Simulation summary

compound; system; functional; remark; log10 of the uptake rate on Ru(0001) over that on SiOCH (250 °C); log10 of the uptake rate on Ru(0001) over that on SiOCH (350 °C)
clean Ru(0001) vs. methylated amorphous SiO2 as a proxy for SiOCH, with Si-CH3 and OH densities of 2.8 and 1.4 nm⁻²; "initial uptake of bis(ethylcyclopentadienyl)ruthenium after the inhibitor aniline (100 Pa; a layer with a one-molecule gap in each cell wherever it stays), at 10 Pa precursor"; transition-state theory on r²SCAN+rVV10 (no better than guessing on published processes); "this method missed its lab check on sticking probabilities; first steps on ideal surfaces, not a film's selectivity; one patch of a glass that a learned potential made; the slab may have a lower form; this approach missed its lab check on selectivity; uptake on Ru(0001) may be too high; uptake on SiOCH is rough"; 18.6; 15.6